K₄AgZn₃F₁₂ [Im3̄m] / DFT-r2SCAN / electron effective mass m* 9.40 m₀
C12H12CdCl2N4 [P-1] / r2SCAN+rVV10 / electron effective mass m* 3.20 m₀
ZnO (zinc(II) oxide) [I4cm] / DFT-r2SCAN / electron effective mass m* 0.24 m₀ [lab value: ZnO (hexagonal, P63mc): electron mass = 0.27 m_e (300 K)]
LaInPo₂ [Amm2] / r2SCAN+rVV10 / electron effective mass m* 0.20 m₀
MgSc₂S₄ (magnesium scandium sulfide) [Pnma] / DFT-r2SCAN / electron effective mass m* 1.00 m₀
Sr4ZrTi3O12 [Pmmm] / DFT-r2SCAN / electron effective mass m* 0.85 m₀
Cs₂TcICl₅ [I4mm] / r2SCAN+rVV10 / electron effective mass m* 10.00 m₀
CaNi(SeO4)2 [R-3] / r2SCAN+U / electron effective mass m* 0.50 m₀